Compound, Space group, System, Method, Result, measured
BiInO4, #65, -, HSE06+D3, ΔHf -1.17 eV atom⁻¹, -
Sr2Fe2OSe2F2, #139, -, HSE, theoretical minimum direct band gap 3.09 eV, -
Sc5Pt6Cd, #71, -, r²SCAN, net magnetization 0.00 Bohr magnetons per atom, -
NaRhSe2, R-3m, -, r2SCAN+rVV10, bulk modulus K 63 GPa, -
Mg8Mn3O11, #166, -, r2SCAN+U+rVV10, net magnetization 0.00 Bohr magnetons per atom, -
TiS2, I41md, no spin, r2SCANh, ΔHf -1.52 eV atom⁻¹, "TiS2 (A (low-temperature solid), P-3m1): formation enthalpy = -407.1 kJ/mol (298 K)"
zinc-blende InP, F-43m, interstitial C, "r2SCAN, against HSE06's band edges", defect donor level below the conduction band edge 0.46 eV; acceptor CTL w.r.t. VBM 0.89 eV; depth of the deepest CTL from the closest band edge 0.46 eV, -
KAu4Sn2, #120, (100) facet, the study of adsorption in HSE06 (starting from r2SCAN's structures), HSE06 ΔE_ads(H) -0.08 eV, -
CaCu6Ga6, #71, -, r²SCAN, net magnetization 0.00 Bohr magnetons per atom, -
K2(BF4)F2, #8, -, r2SCAN+rVV10, V/N 14.0 Å³ per atom, -
Zr2Ni3Si, P63/mmc, "(11-20) surface, no spin", r²SCAN, vacuum work function 4.47 eV, -
Zr2Zn2Al, #139, -, r²SCAN, bulk modulus K 107 GPa, -
HfTaB2, Pmmn, no spin, r²SCAN, ΔHf -0.81 eV atom⁻¹, -
Ti2Si, P-62m, (11-21) surface, "BEEF-vdW, on RPBE's structures", BEEF-vdW oxygen adsorption energy E_ads -3.67 eV, -
Ba5As2O2, #12, -, r2SCAN+rVV10, net magnetization 0.00 Bohr magnetons per atom, -
Cu2NiSnO4, #10, (11-1) facet, r²SCAN, γ_surf 0.85 J m-2, -